## AuVO3 [Fmmm, #69]
r2SCAN meta-GGA results
magnetic moment: 0.0 μB/atom

## TlCuO [I-4m2, #119], temperature: 600, bands: hse06, carriers: holes, doping: 19
AMSET without the carriers' screening of phonons (r²SCAN's bands fitted to HSE06's, with spin-orbit coupling) results
Seebeck coefficient with 10¹⁹ holes per cm³ at 600 K by AMSET: 510 μV/K
peak power factor with holes at 600 K by AMSET: 9.4 μW/(cm K²)
peak power factor with holes at 600 K by AMSET along the best axis: 10.7 μW/(cm K²)
ratio of the best axis's peak power factor with holes at 600 K by AMSET to the worst axis's at that doping: 1.5
peak figure of merit with holes at 600 K for an assumed lattice: 0.39

## LiBe2NbO4 [P6_3/mmc, #194], element: O
r²SCAN, with a core hole results
mean O 1s binding energy with a core hole: 530.80 eV
range of the O 1s binding energies over the sites: 0.03 eV

## RbNaNb2Se4 [P6_3/mmc, #194]
r²SCAN+rVV10 results
bulk modulus: 68 GPa

## SiClF3 [R3m], (13-41) surface
r²SCAN+rVV10 results
surface energy: 0.1 J/m2

## BiSb3O6 [P2_1, #4]
HSE06 hybrid DFT results
calculated band gap: 2.9 eV

## Ni4In7SnO16 [P2/m, #10]
r²SCANh results
remark: the magnetic order is undecided
largest atomic moment: 1.70 μB
magnetisation: 0.00 T
lead of parallel spins over the best other order: -9 meV per magnetic atom

## Tl2SnTe5 [I4/mcm, #140], temperature: 300
Boltzmann equation in r²SCAN+rVV10 results
mean width of the phonons, as a share of their frequency, at 300 K by the Boltzmann equation in r2SCAN: 13.31 %